formula	system	method	remark	anharmonic frequency (Morse estimate) [cm⁻¹]
(101) facet of SiO₂ (α-cristobalite) terminated by NH₂ at an areal density of 4.9 nm⁻²	band of the symmetric N-H stretch of weakly hydrogen-bonded NH2 bonded to Hf and Si (one mode per cell) at the reacting site after the step N-H* + HfCl4 → N-HfCl3* + HCl, simulation cell of 1.6 nm²	r2SCAN+rVV10	such values missed their lab check in r2SCAN+rVV10; one of several forms of this termination; the product may have lower forms; rough for a hydrogen-bonded group	3209